DFT results

Within DFT-PBEsol, LuAuTe2 (space group R-3m) (remark: without LO-TO splitting) is found to have a highest phonon wavenumber at q = 0 (without LO–TO splitting) of 209 cm⁻¹.
Within DFT-PBEsol, Ni₂CaAs₂ (space group P3̄m1, No. 164) is found to have a room-temperature resistivity of 17.6 micro-ohm cm.
YPtInAl4 (space group P4/mmm) was studied in SevenNet-l3i5 (machine-learned potential), where its volume per atom equals 19.3 Å³ per atom.
TiZnO₃ (space group P1̄, No. 2) (+2% biaxial strain in the (001) plane, other dimensions held) was studied in DFT-r2SCAN, where its mean nearest-neighbour distance equals 1.854 angstrom, its minimum first-shell distance around O equals 1.764 angstrom and its maximum first-shell bond length around oxygen equals 2.263 angstrom.